Q: What does PET-OMat-S (machine-learned potential) give for GeHfN4Sn2 [Cm] (shear strain of +3.6% between the [100] and [010] directions)?
A: The strain energy per atom is 2.548 meV atom⁻¹ and the shearing stress (τ) is 1.440 GPa.

Task: estimate the MACE-MPA-0 (machine-learned potential) result for Cu2MgO4 [I4_1/a].
Answer: cell volume per atom 10.1 Å³/atom

Task: estimate the PBEsol result for PdNi3Si4 [Pm] (+0.75% biaxial strain in the (001) plane).
Answer: lattice parameter along the a axis 5.288 Å, b-axis length 3.376 Å, lattice parameter c 5.657 Å, volumetric mass density 6.492 g/cm3, average distance from each atom to its closest neighbor 2.301 Å and minimum first-shell distance around Pd 2.365 Å

Task: estimate the PBEsol result for CFe2In2Se [P4mm] (ε_biax = +0.8% in the (001) plane).
Answer: theoretical band gap 0.00 eV

Q: What does LDA give for Al2GaN3 [Immm] (+0.8% [100] uniaxial strain)?
A: The hole effective mass (harmonic mean over directions) is 0.693 m₀, the strain energy per atom is 0.854 meV atom⁻¹ and the axial stress under uniaxial loading (tensile positive) is 3.978 GPa.

Q: What does PBE give for a 2D sheet of GeSe (biaxial strain ε∥ = +0.75%)?
A: The ionization potential is 5.18 eV.

Task: estimate the PBE+D3 result for MgO6Sn2Zn [R3] (ε_biax = +1% in the (0001) plane).
Answer: strain energy per atom 2.394 meV atom⁻¹ and ⟨σ∥⟩ (tension positive) 3.174 GPa

Task: estimate the r²SCAN result for ordered Sn0.5Ge0.5O2 [Cmmm] (+1.2% [010] uniaxial strain).
Answer: cell volume per atom 10.8 Å³/atom